Computed values

Q: What does HSE06 ΔSCF on r²SCAN+rVV10 geometries give for a surface Zr atom (bonded to 6 O, and to O of the adsorbate; 1.8 Å below the adsorbate-free surface's top heavy atom) beside reacted acetylacetone (enol) (split into C5H7O2 (on Zr) and H (on O)) on surface-hydroxylated m-ZrO2(-111) (4.5 OH_br/nm²) (θ = 0.75 nm⁻²) (remark: its lab check passed, but had no case like this; its calibration, in a metal, may not carry over; other products may be lower; less sure for a transition metal in a compound)?
A: The Zr 3d5/2 BE (vs. E_vac of the adsorbate-free surface, one-point calibration to experiment) is 186.26 eV.